{"compound": "Cl-modified GaAs(110) (3.0 Cl nm⁻² added to the bare surface)", "system": "recoil ejection of As from the surface, kick along the outward normal to the As atom, which has 2 As-Ga and 1 As-As bonds to the surface and lies 0.50 Å below the highest atom, 1.35 nm² cell at 0 K, one trajectory after a recoil of 6.337 eV", "method": "r2SCAN molecular dynamics", "kinetic energy of the As along the normal (at 14.42 fs) [eV]": 5.32, "kinetic energy of the As along the normal (at 27.38 fs) [eV]": 3.74, "kinetic energy of the As along the normal (at 47.23 fs) [eV]": 1.93, "kinetic energy of the As along the normal (at 73.39 fs) [eV]": 1.12, "kinetic energy of the As along the normal (at 104.65 fs) [eV]": 0.82, "kinetic energy of the As along the normal (at 140.37 fs) [eV]": 0.65}